| Compound | Case | Theory | Remark | Result |
|---|---|---|---|---|
| elementary step Ir(CH2CHCH2)(CH2CHCH)* + * → Ir(CH2CHCH2)* + CH2CHCH* on Ir(100) | - | r2SCAN+rVV10//rev-vdW-DF2 | the same calculation in rev-vdW-DF2 missed its lab check | activation barrier from the adsorbed reactant 0.40 eV |
| HCOOH* decomposition into HCO* and OH* on the Ru(0001) surface carrying 2.5 acac groups per nm² | 1.59 nm² cell, acac: acetylacetonate | optB88-vdW//rev-vdW-DF2 | the same calculation in rev-vdW-DF2 missed its lab check on clean surfaces' barriers | activation barrier from the adsorbed reactant 0.08 eV |
| reaction dmap* → CH3N(CH3)CH2C(CH3)O* + H* on Al-terminated NiAl(100) | dmap: 1-dimethylamino-2-propoxide | RPBE//rev-vdW-DF2 | the barrier may be too low, as DFT didn't follow the whole path | activation barrier from the adsorbed reactant 0.95 eV |
| HCOOH* dissociation to HCOO* + H* on F/Mo(321) with 10.8 F atoms/nm² | simulation cell of 1.11 nm² in the surface plane | rev-vdW-DF2 | this method missed its lab check on clean surfaces' barriers | activation barrier from the adsorbed reactant 0.70 eV; reverse activation barrier from the separately adsorbed products 1.26 eV; energy of the transition state less that on the clean surface, both relative to the gas 1.22 eV |